amorphous Si3N4 with 4.3 NH2 and 4.3 NH per nm², reaction C6H5S* + H* → PhSH at a full inhibitor layer of benzenethiol (bound by PhSH + NH2* → C6H5S* + NH3; 3.4 per nm²), 1.16 nm² cell | transition-state theory on r2SCAN+rVV10 (remark: this method missed its lab check on layers' densities and losses; from a constrained structure, not a true saddle; its edge-sharing tetrahedra may be unusually reactive; one patch of a glass that a learned potential made; the slab has a lower form; with estimated vibrations) | Ea(forward, 250 °C) in the Arrhenius rate law 2.94 eV | forward Arrhenius parameter lg(A/s⁻¹) at 250 °C 13.5 | log10(kf/s⁻¹) at 250 °C -14.9 | log10 of the reverse rate constant in s⁻¹ at 250 °C 11.6
the gas-phase ion-pair formation e⁻ + InH2(NEtMe) → InH2⁻ + NEtMe⁺ (rearranged) + e⁻ | CCSD(T)//ωB97X-D3(BJ) (remark: not checked against measurements) | thermochemical threshold at 0 K 6.60 eV
V_O in a-In2O3, 180-atom cell, configuration 5 | HISS + transition-state theory with r2SCAN prefactors (remark: a learned potential made the glass; not checked against measurements) | activation energy Ea for diffusion of the defect with charge +2 between 100 and 400 °C 1.32 eV | log10 of the Arrhenius prefactor of the diffusivity in cm²/s for charge +2 between 100 and 400 °C -0.5
GaN(0001) surface terminated by OH on three quarters of the top Ga and by H2O on the remaining quarter, reaction OH* + BuSH → SBu* + H2O (BuSH = butanethiol), 1.05 nm² surface unit cell | rev-vdW-DF2//r2SCAN+rVV10 (remark: r2SCAN+rVV10 missed its lab check on barriers; a lower path may exist; other bonds change too; the polar slab has an unscreened field; the slab has a lower form) | barrier height measured from the adsorbed state 1.11 eV | saddle-point energy relative to the isolated reactants 0.53 eV
the gas-phase ion-pair formation e⁻ + ReBr5 → ReBr4⁺ + Br⁻ + e⁻ | r2SCAN-D4//ωB97X-D3(BJ) (remark: not checked against measurements) | thermochemical threshold at 0 K 6.49 eV
4H-silicon carbide (space group No. 186), substitutional phosphorus on the carbon site paired with substitutional chlorine on the carbon site (PC–ClC), 4H polytype, charge -1, C1 symmetry, local vibrational mode: the highest of 2, in a phonon gap | RPBE at r2SCAN's lattice (remark: its lab check passed, but had no case like this) | vibrational frequency in the harmonic approximation 651 cm-1
wurtzite-type AlN with lanthanum substituted on 8.33% of the cation sites, (0001) thin film, in-plane biaxial strain 0%, one Al44La4N48 quasirandom supercell, homogeneous ferroelectric switching along the path through the planar h-BN-like configuration | r2SCAN meta-GGA (remark: not checked against measurements) | barrier height for polarization switching 444.3 meV per formula unit | ΔE(reversed − initial), same dopant site occupancy 1.0 meV per formula unit | spontaneous polarization Ps (half the switched charge along c) 127.0 μC/cm2
wurtzite-type GaN with boron substituted on 8.33% of the cation sites, (0001) thin film, in-plane biaxial strain -1%, one Ga44B4N48 quasirandom supercell, homogeneous ferroelectric switching along the path through the planar h-BN-like configuration | DFT-LDA | spontaneous polarization Ps (half the switched charge along c) 144.9 μC/cm2
the gas-phase dissociative electron attachment e⁻ + BiF3 → BiF2⁻ + F | B2GP-PLYP-D3(BJ)//ωB97X-D3(BJ) (remark: not checked against measurements; a ground state's spin is unsure) | thermochemical threshold at 0 K 2.62 eV
Mo2N (space group I41/amd), randomly placed Si atoms on Mo sites, 12.0 per 100 lattice sites, or 18% of the Mo sites | LDA on PBEsol geometries (remark: the perfect host distorts too; even the perfect host changes shape in PBEsol, so it may not keep this structure; a cell changed shape, which a film might not allow) | density of states at the Fermi level 0.50 states/(eV atom)
Al2O3-covered Al0.25Ga0.75N(0001), O atom (bonded to 3 Al at 1.71 to 1.87 Å; 2.9 Å from the defect's centre; 5.1 Å into the amorphous Al2O3 from the interface at the Ga face (0001) of Al0.25Ga0.75N) at an O vacancy (charge +2; 4.8 Å into the amorphous Al2O3 from the interface at the Ga face (0001) of Al0.25Ga0.75N) in a stack | r2SCAN ΔSCF on HSE06 geometries (remark: atoms' shifts narrowly missed their lab check; one small model of the interface; the glass has partly ordered; includes a wider rearrangement of the stack) | ΔEB(O 1s) referenced to the average line position inside the a-Al2O3 layer without the defect 0.11 eV
BiPh3 adsorbed on α-cristobalite SiO2(101) with 4.9 single silanols per nm², not dissociated, surface concentration 0.61E14 cm-2 | rev-vdW-DF2//r2SCAN+rVV10 (remark: the same calculation in r2SCAN+rVV10 missed its lab check) | adsorption energy E_ads (negative = exothermic) -0.92 eV
bare Ru(0001) surface, reaction [C5H5N]* + Ru(tmm)(CO)3 → [C5H5N]Ru(tmm)(CO)2* + CO (Ru(tmm)(CO)3 = tricarbonyl(trimethylenemethane)ruthenium) at a full inhibitor layer of pyridine (bound by pyridine → pyridine*; 2.5 per nm²), 1.57 nm² surface unit cell | rev-vdW-DF2//r2SCAN+rVV10 (remark: not checked against measurements) | reaction energy to the adsorbed products, relative to the separated reactants 0.61 eV | overall reaction energy, separated reactants to separated products 0.74 eV
non-crystalline InGaZnO4 formed by cooling at 270 kelvin per picosecond, Ga atom (bonded to 4 O; 3.62 Å from the defect) at an O vacancy holding two H (charge 0; as two H on metals; the missing O was bonded to 2 In and 1 Ga; nearest metals Ga at 1.8 Å, In at 2.3 Å, Zn at 2.8 Å, In at 2.9 Å and Zn at 3.5 Å) | r2SCAN meta-GGA (remark: not checked against measurements; a learned potential made the glass; includes a lasting rearrangement of the glass; with the core hole its sign may differ) | Ga 1s binding energy shift in the initial-state approximation, relative to the Ga mean in the pristine film -0.02 eV | initial-state Ga 1s core-level shift (CLS) from the same atom's binding energy in the pristine structure -0.27 eV
H-terminated Ge(110) except at the reaction site, reaction SiH3CH3(g) → SiH3* + CH3* (dissociative adsorption) at two bonded surface atoms (bare Ge and bare Ge), surface cell area 1.36 nm² | HSE06-D3(BJ)//r2SCAN+rVV10 with a CCSD(T) cluster correction (remark: not checked against measurements) | binding energy before reaction (negative if bound) -0.44 eV | energy of reaction, from isolated reactants to product -1.68 eV
isolated neutral Te–Pt atom pair, ΔE = E_pair − ΣE_atom, lowest electronic state identified | scalar-relativistic LDA (remark: not checked against measurements; lacks spin-orbit coupling, which matters here) | V(r = 1.2 Å) 130.8 eV | V(r = 1.3 Å) 82.24 eV | V(r = 1.4 Å) 50.40 eV | V(r = 1.5 Å) 29.85 eV | V(r = 1.6 Å) 16.56 eV | V(r = 1.8 Å) 2.463 eV
Hf0.5Zr0.5O2 in the polar orthorhombic Pca2_1 phase, (011) film, biaxial strain ε = -2%, one quasi-random cation arrangement in a Hf16Zr16O64 cell | r2SCAN+rVV10 | mean BEC of Hf 5.25 e | mean BEC of Zr 5.34 e | mean BEC of O -2.65 e
isolated neutral He–B atom pair, μ < 0 if B is δ−, lowest-energy electronic solution found | scalar-relativistic r2SCAN | μ(R = 1.2 Å) -2.76 D | μ(R = 1.3 Å) -2.40 D | μ(R = 1.4 Å) -2.04 D | μ(R = 1.5 Å) -1.69 D | μ(R = 1.6 Å) -1.39 D | μ(R = 1.8 Å) -0.90 D
c-boron nitride, substitutional carbon on the boron site (CB), in the q = -1 charge state | r2SCAN meta-GGA | N Bader charge (mean of 3 atoms, 1.5 Å from defect centre) -1.84 e | Bader charge of one B atom 1.6 Å from the defect center 2.11 e | B Bader charge (mean of 2 atoms, 2.2 Å from defect centre) 2.20 e | Bader charge of one N atom 2.4 Å from the defect center -2.19 e | N Bader charge (mean of 3 atoms, 2.5 Å from defect centre) -2.21 e | B Bader charge (mean of 4 atoms, 2.6 Å from defect centre) 2.20 e
bare Mo(110) surface, (diisopropylamino)silane adsorbed on a full inhibitor layer of aniline (bound by aniline → C6H6N* + ½ H2; 2.6 per nm²), less one molecule per cell,, 1.54 nm² surface unit cell | transition-state theory on optB88-vdW//r2SCAN+rVV10 (remark: not checked against measurements; with estimated vibrations) | Arrhenius activation energy of molecular desorption at 250 °C 3.10 eV | log10 of the rate constant for non-dissociative desorption in s⁻¹ at 150 °C -18.2 | log10 of the rate constant for non-dissociative desorption in s⁻¹ at 250 °C -11.1 | log10 of the rate constant for non-dissociative desorption in s⁻¹ at 350 °C -6.4
amorphous ternary oxide containing indium and gallium in a mole ratio of 3 to 1, O atom (bonded to 1 In and 2 Ga; 2.69 Å from the defect) at an O vacancy holding one H (charge +1; as H on metal; the missing O was bonded to 3 In and 1 Ga; nearest metals In at 2.0 Å, In at 2.2 Å, In at 2.3 Å, Ga at 2.9 Å and In at 3.7 Å) | HSE06 on r2SCAN geometries (remark: such values missed their lab check; a learned potential made the glass) | nuclear quadrupole coupling constant C_Q of ¹⁷O 6.64 MHz
bare W(110) surface, reaction [C2H5O]* + MoCl5 → Cl* + [C2H5O]MoCl4* at a full inhibitor layer of ethanol (bound by EtOH → C2H5O* + ½ H2; 6.7 per nm²), less one molecule per cell,, 1.48 nm² surface unit cell | rev-vdW-DF2//r2SCAN+rVV10 (remark: not checked against measurements; the reference layer relaxed to a lower form; the separated products may be too high) | overall reaction energy, separated reactants to separated products -0.28 eV
gaseous HfH(NMe2)2⁻, singlet, anion of: bis(dimethylamido)hydridohafnium | PBE0-D3(BJ)//ωB97X-D3(BJ) | ΔE(singlet → triplet) excluding zero-point energy 0.21 eV
gaseous MoCl3(PMe3), name: trichloro(trimethylphosphine)molybdenum | ωB97M-V//ωB97X-D3(BJ) (remark: a ground state's spin is unsure) | spin degeneracy of the electronic ground state 4
amorphous Mo48Si12C40, melt-quenched | GGA-PBEsol (remark: some light atoms bonded to each other; a learned potential made the glass) | density of states at the Fermi level 0.46 states/(eV atom)
vacancy-compensated La-doped ZrO2 (monoclinic, P21/c) with 6.25% La on cation sites and 1.56% vacancies on O sites, cell and ions relaxed to zero stress, single Zr30La2O63 SQS cell | r2SCAN+rVV10 | average effective coordination number of La 6.2 | average first-shell bond length of La 2.364 Å | average effective coordination number of Zr 6.6 | average first-shell bond length of Zr 2.143 Å | average effective coordination number of O 3.4 | average first-shell bond length of O 2.149 Å
cobalt aluminide (space group No. 221), freestanding NW (wire axis ∥ [100], D = 0.78 nm), 12 atoms per unit cell, composition Al6Co6 | GGA-PBEsol | average bond length change upon relaxation from the ideal cut -1.2 % | max. NW cross-sectional width (nucleus to nucleus) 6.9 Å
the gas-phase dissociative electron attachment e⁻ + nBuNH2 → NH2CH2CH2 + C2H5⁻, parent molecule: butylamine | B2GP-PLYP-D3(BJ)//ωB97X-D3(BJ) (remark: not checked against measurements) | thermochemical threshold at 0 K 3.96 eV
monoclinic β-Ga2O3 (C2/m) with 4.17% of the Ga atoms replaced by W (1.6×10²¹ cm⁻³), periodic array of neutral dopants, site beside 6 O, at the undoped r2SCAN lattice, a competing form, site symmetry m | r2SCAN meta-GGA (remark: not checked against measurements) | energy relative to the preferred form with site symmetry m 1.09 eV | mean nearest-neighbour distance of tungsten 2.045 Å | d_min(W–NN) 1.937 Å | longest bond length around W 2.138 Å | W off-center displacement 0.02 Å
diamond cubic Si (space group Fd-3m), interstitial Ti, charge +2, spin 1, about C3v symmetry, nucleus: Si with 4 Si at 2.34 to 2.42 Å and 1 Ti at 2.51 Å, 2.51 Å from the atom with the most spin | HSE06 hybrid DFT (remark: the isotropic part lacks core polarization) | smallest-magnitude principal value of the ²⁹Si hyperfine tensor 4.23 MHz | intermediate-magnitude principal value of the ²⁹Si hyperfine tensor 4.23 MHz | ²⁹Si principal hyperfine coupling constant of largest magnitude 5.55 MHz
amorphous ternary oxide containing indium and zinc in a mole ratio of 5 to 1, O atom (bonded to 3 In; 3.71 Å from the defect) at interstitial H (charge -1; as a hydroxyl; nearest metals In at 2.4 Å, In at 2.6 Å, In at 2.6 Å, In at 2.9 Å and In at 3.0 Å) | r2SCAN meta-GGA (remark: not checked against measurements; a learned potential made the glass; it may ionize in a larger cell; metals trap two of the electrons, and in HSE06 such forms are almost never as stable as charge +1; includes a lasting rearrangement of the glass; without the cell's charged background, about 0.2 eV higher per unit of positive charge; with the core hole its sign may differ) | O 1s binding energy shift in the initial-state approximation, relative to the O mean in the pristine film -0.13 eV | initial-state O 1s core-level shift (CLS) from the same atom's binding energy in the pristine structure 0.21 eV
polar Pca2₁ phase of HfO2 with 3.12 cat.% C, cell and ions relaxed to zero stress, single Hf31CO64 SQS cell | DFT-LDA (remark: not checked against measurements) | arithmetic mean of the Voigt and Reuss bulk moduli 228 GPa | Hill-averaged shear modulus 112 GPa